Simulation summary

Calculations on Ga2AsBr in R3m (-1% biaxial strain in the (0001) plane) with rev-vdW-DF2 yield a total energy per atom referenced to zero strain of 1.562 meV atom⁻¹ and a mean in-plane stress σ∥ (positive = tensile) of -0.805 GPa. With PBEsol, we obtain for SnSi₁₁ in C222, #21 (-1.5% biaxial strain in the (001) plane) (remark: doubtful) a total energy per atom referenced to zero strain of 5.278 meV atom⁻¹. With PBEsol, we obtain for SnSi₅ in P2₁/m, #11 (+1% biaxial strain in the (001) plane) a total energy per atom referenced to zero strain of 2.464 meV atom⁻¹ and a mean in-plane stress σ∥ (positive = tensile) of 1.765 GPa. With MACE-MPA-0+D3(BJ) (machine-learned potential), we obtain for ilmenite-type MnNiO3 in R-3 (-2.4% biaxial strain in the (11-20) plane, other dimensions held) a total energy per atom referenced to zero strain of 17.93 meV atom⁻¹ and a mean in-plane stress σ∥ (positive = tensile) of -12.87 GPa. With PET-OMat-S (machine-learned potential), we obtain for Pt₂Ni₂GeSi₃ in P4mm, #99 (+2% biaxial strain in the (001) plane, other dimensions held) a total energy per atom referenced to zero strain of 9.817 meV atom⁻¹ and a mean in-plane stress σ∥ (positive = tensile) of 5.420 GPa. Calculations on ScV₂N₂Br in P6̄m2, #187 (+1.5% uniaxial strain along [1-100]) with PET-OMat-S (machine-learned potential) yield a total energy per atom referenced to zero strain of 2.120 meV atom⁻¹ and an applied uniaxial stress (σ > 0 for tension) of 3.353 GPa. With GFN1-xTB (tight binding), we obtain for α-Si3N4 in P31c (+2.4% biaxial strain in the (10-10) plane, other dimensions held) a total energy per atom referenced to zero strain of 17.46 meV atom⁻¹ and a mean in-plane stress σ∥ (positive = tensile) of 9.771 GPa. With PET-OMAD-S (machine-learned potential), we obtain for In₂GaN₂As in P3m1, #156 (+1% uniaxial strain along [0001]) a total energy per atom referenced to zero strain of 0.699 meV atom⁻¹ and an applied uniaxial stress (σ > 0 for tension) of 1.256 GPa. Calculations on orthorhombic tridymite (SiO₂) in C222₁, #20 (+4.5% uniaxial strain along [010]) with Tersoff (force field) yield a total energy per atom referenced to zero strain of 9.280 meV atom⁻¹ and an applied uniaxial stress (σ > 0 for tension) of 4.463 GPa. Calculations on BaAg₂SnS₄ in I222, #23 (+1% biaxial strain in the (001) plane) with SevenNet-l3i5 (machine-learned potential) yield a total energy per atom referenced to zero strain of 0.837 meV atom⁻¹ and a mean in-plane stress σ∥ (positive = tensile) of 0.521 GPa. Calculations on Ca₃NAs in Pnma, #62 (+0.5% biaxial strain in the (010) plane) with PBEsol yield a total energy per atom referenced to zero strain of 0.428 meV atom⁻¹ and a mean in-plane stress σ∥ (positive = tensile) of 0.700 GPa. With r2SCAN, we obtain for Ga₅AlN₆ in P3m1, #156 (-1.2% biaxial strain in the (10-10) plane) a total energy per atom referenced to zero strain of 4.196 meV atom⁻¹ and a mean in-plane stress σ∥ (positive = tensile) of -5.058 GPa.